Simulation summary

rev-vdW-DF2 run on the reaction CH3CH2CH2CH2* → CH3CH2CH2CH* + H* on Ru(10-11) (remark: not checked against measurements) finished: reaction energy (each species adsorbed separately) = -0.43 eV
optB88-vdW//rev-vdW-DF2 run on CH3NC(ads) → CH2NC(ads) + H(ads) on the Mo(111) surface (remark: not checked against measurements) finished: reaction energy (each species adsorbed separately) = -0.03 eV